Simulation summary

compound & symmetry & theory & result \\
\hline
monoclinic Gd(SO$_4$)Cl & P2$_1$/c & r²SCAN & ΔE to next CB (same spin) 0.00 eV; effective hole mass 2.4 m0; hole density-of-states effective mass 4.0 m0; valence-band effective DOS at 300 K 2e+20 cm^-3; energy separation to the next valence band of the same spin 0.00 eV \\
tetragonal K$_2$CeCoO$_4$ & I-4 & r2SCAN+U & ΔE to next CB (same spin) 0.00 eV; effective hole mass 4.5 m0; hole density-of-states effective mass 3.7 m0; valence-band effective DOS at 300 K 1.8e+20 cm^-3; energy separation to the next valence band of the same spin 0.11 eV \\
rhombohedral FeF3 & R-3c & r2SCAN+U & ΔE to next CB (same spin) 0.00 eV; effective hole mass 2.8 m0; hole density-of-states effective mass 7.0 m0; valence-band effective DOS at 300 K 4.7e+20 cm^-3; energy separation to the next valence band of the same spin 0.06 eV \\
monoclinic RbGd(SO$_4$)$_2$·H$_2$O & P2$_1$/c & r²SCAN & ΔE to next CB (same spin) 0.00 eV; separation between the spin-up and spin-down conduction band minima 1.46 eV; effective hole mass 31 m0; hole density-of-states effective mass 15 m0; valence-band effective DOS at 300 K 1.5e+21 cm^-3; energy separation to the next valence band of the same spin 0.00 eV \\